DFT results

tetragonal Sn5SbTe4 (I4/mmm, tetragonal) | r2SCAN+rVV10 | electrons per atom (filled shells, Sn 5s) 1.8 | band centre from the Fermi level (filled shells, Sn 5s) -6.41 eV | electrons per atom (filled shells, Sn 5p) 2.1 | electrons per atom (filled shells, Sb 5s) 1.7 | band centre from the Fermi level (filled shells, Sb 5s) -9.11 eV | electrons per atom (filled shells, Sb 5p) 3.4